Simulation summary

[r2SCAN] Ba3PbS4 in I4/mmm: density = 4.92 g/cm³, energy above competing phases = 15 meV/atom, cohesive energy = 4.57 eV/atom
[r2SCAN] Mg5Ga3 in I4/mcm: volume = 19.8 Å³/atom
[r2SCAN] NaInGe2O6 in C2/c: mean electron effective mass = 0.34 m_e
[HSE06] Mg3BN3 in P63/mmc: calculated band gap = 2.59 eV
[r2SCAN, for the best-conducting or the mean polarisation] CaPdIn in Pnma: energy of the lowest plasmon for the best-conducting or the mean polarisation = 10.87 eV
[r2SCAN+rVV10] α-MoO3 in Pnma: formation energy = -2.07 eV/atom; vs measured: formation enthalpy -180 kcal/mol, or -1.95 eV/atom
[r2SCAN] LuZnGa3 in I-4m2: density = 8.34 g/cm³, energy above competing phases = 72 meV/atom, cohesive energy = 3.21 eV/atom, states at Fermi level = 0.30 per eV per atom
[r2SCAN, initial state alone] LaNiN in P42/mmc, element: Ni: mean initial-state estimate of the Ni 2p3/2 binding energy = 852.75 eV, range of the initial-state estimates of Ni 2p3/2 over the sites = 0.00 eV
[r2SCAN+D4] TiO(SO4) in C2/c: formation energy = -2.23 eV/atom; vs measured: TiO(SO4) (phase not stated): formation enthalpy -1637 kJ/mol (298 K)
[a calculation of masses (PBEsol's bands fitted to HSE06's, without spin-orbit coupling)] LT-Mg2NiH4: complexity factor of the electrons in HSE06 = 4.6, density-of-states mass of the electrons in HSE06 = 1.85 mₑ, electron mass in HSE06, in the lightest direction = 0.44 mₑ, electron mass in HSE06, in the heaviest direction = 1.13 mₑ, least vertical distance from the electrons' band to the next, near its edge, in HSE06 = 0.13 eV, assured complexity factor of the electrons in HSE06 = 4.6
[anisotropic Eliashberg theory in r2SCAN] TaNb2Ge in P42/mmc: superconducting temperature by anisotropic Eliashberg theory in r2SCAN = 17.8 K
[HSE06] CsInCl4 in Pnma: calculated least direct gap = 5.24 eV